First-principles data

compound & system & functional & result \\
\hline
zinc blende gallium arsenide & pair made of a substitutional tin impurity at the gallium site and an arsenic-on-gallium antisite defect, net charge +1 e & r²SCAN & Q_As (Bader, single atom at r = 1.8 Å from the defect centre) -0.56 e; Q_As (Bader, single atom at r = 2.1 Å from the defect centre) 0.09 e; As Bader charge averaged over 2 atoms located 2.6 Å from the center of the defect -0.49 e; Q_As (Bader, single atom at r = 3.5 Å from the defect centre) -0.48 e; Q_Ga (Bader, single atom at r = 3.5 Å from the defect centre) 0.66 e; Q_Ga (Bader, single atom at r = 3.8 Å from the defect centre) 0.65 e \\
CuAu-type In$_{0.5}$Ga$_{0.5}$As & pair made of a substitutional tellurium impurity at the arsenic site and a substitutional beryllium impurity at the gallium site, alternating In and Ga (001) planes (real alloy largely random), charge state 0 & r²SCAN & As Bader charge averaged over 2 atoms located 4.3 Å from the center of the defect -0.69 e; In Bader charge averaged over 2 atoms located 5.0 Å from the center of the defect 0.70 e; Q_Ga (Bader, single atom at r = 5.1 Å from the defect centre) 0.68 e; Q_As (Bader, single atom at r = 5.6 Å from the defect centre) -0.69 e \\
4H-silicon carbide & pair made of a substitutional fluorine impurity at the carbon site and a substitutional arsenic impurity at the silicon site, 4H polytype, charge +2, on the C site with 4 Si at 1.89 Å and the Si site with 4 C at 1.89 to 1.90 Å, atom: As with 3 C at 1.95 to 1.98 Å, part of the defect & r²SCAN & As Bader charge q (ground state) 0.77 e \\
zinc blende aluminum arsenide & arsenic–aluminum divacancy, charge 0, atom: As with 3 Al at 2.40 to 2.43 Å, 2.2 Å from the defect & r²SCAN & As Bader charge q (ground state) -1.80 e; change in As Bader charge relative to the perfect crystal 0.19 e \\